Computed values

Compound  Space group  System  experiment  Method  Remark  Result
Ba2Mg6Si2Ge  Amm2  -  -  GGA-PBEsol  -  density of states N(E) averaged over approximately EF ± 0.4 eV 0.400 states/eV per atom
hexagonal NaKRbSb  No. 187  -  -  PET-MAD-S 1.6+D3(BJ) (machine-learned potential)  without LO-TO splitting  ω_max(Γ) 151 cm-1
orthorhombic TiNi4Si3  No. 35  -  -  OFR2  -  E_form -0.41 eV/atom
GdNbO4  C2/c  +1% uniaxial strain along [010]  -  r²SCAN  -  total magnetic moment per atom 1.17 Bohr magnetons per atom
Ni8Mg  I4/mmm  -  -  HISS  -  density of states N(E) averaged over approximately EF ± 0.2 eV 0.246 states/eV per atom; spin polarisation of the electronic states near the Fermi level -10.58 %; maximum spin magnetic moment on a single atom 0.940 μB
monoclinic Cd3PCl3  No. 6  on the lattice of Cd3AsCl3  unstrained Cd3PCl3 (phase not stated): optical gap 2.7 eV (UV-visible absorption)  DD-PBE0  -  calculated energy gap 2.92 eV
trigonal Pd2TiO6  No. 162  on the lattice of ZrPd2O6  -  MS2  -  calculated energy gap 1.15 eV
hexagonal In3LuC3  No. 194  -  -  HISS  -  calculated energy gap 1.52 eV
tetragonal Cd4Ag5  No. 139  -  -  PET-OMAD-S (machine-learned potential)  -  E_form -0.07 eV/atom
Fe2AlGe  Fmm2  spins alternating (010) planes  -  GGA-PBEsol  -  mean atomic volume 11.4 Å³ per atom
Ti3VNi4  P4/mmm  -  -  EV93  -  density of states N(E) averaged over approximately EF ± 0.2 eV 1.356 states/eV per atom
monoclinic Ge2SnTe4  No. 12  -0.8% biaxial strain in the (001) plane  -  r²SCAN  -  density of states N(E) averaged over approximately EF ± 0.2 eV 0.375 states/eV per atom; ΔE vs. the undeformed cell 0.889 meV/atom; ⟨σ∥⟩ (tension positive) -0.531 GPa